Calculations on the N-N pair (N(i)–N(i)) in wurtzite AlN (charge -1, spin 1/2, about C1 symmetry, nucleus: N with 1 N at 1.33 Å and 3 Al at 1.90 to 2.04 Å, part of the defect and with the most spin) with PBEsol on HSE06 geometries yield an isotropic ¹⁴N hyperfine coupling a of 9.33 MHz, an axial ¹⁴N hyperfine coupling b (A∥ = a + 2b) of 24.1 MHz, a quadrupole coupling eQVzz/h of ¹⁴N of -4.79 MHz and a net spin on the atom (in its Voronoi cell) of 0.413 electrons.
With HSE06, we obtain for the Ca-Zn pair (Ca(Ga)–Zn(Ga)) in wurtzite GaN (charge -1, spin 1/2, about Cs symmetry, nucleus: N with 2 Ga at 1.92 Å, 1 Zn at 2.03 Å and 1 Ca at 2.23 Å, with the most spin) an isotropic ¹⁴N hyperfine coupling a of 28.1 MHz, an axial ¹⁴N hyperfine coupling b (A∥ = a + 2b) of 36.1 MHz, a quadrupole coupling eQVzz/h of ¹⁴N of 4.26 MHz, a field-gradient asymmetry η of 0.30, a net spin on the atom (in its Voronoi cell) of 0.770 electrons and a net s spin on the atom (in its PAW sphere) of 0.020 electrons.